Calculations on the (100) surface plane of hafnium germanate (P4/nbm) (7.6 Å slab) with r2SCAN+D3(BJ)-ATM yield a valence band maximum below the vacuum level of 7.83 eV.
With HSE, we obtain for the (111) surface of Fe (Fm-3m) (7.9 Å film) a near-Fermi-level density of states (DOS, window half-width ≈ 0.2 eV) of 0.492 states/eV per atom and a spin polarization around the Fermi energy of -54.91 %.
With GGA-PBEsol, we obtain for the (001) surface plane of Au₈InSn₂ (C2/m) (19.3 Å slab) an average nearest-neighbour interatomic distance of 2.769 Å and a shortest interatomic distance d_min of 2.667 Å.
Calculations on P substituting for S in Cs4SSe (R-3m) (1 in 4) with r²SCAN yield a calculated largest spacing between adjacent energy levels near the Fermi level of 0.756 eV and a calculated energy of the lowest unoccupied state relative to the highest occupied state of 0.756 eV.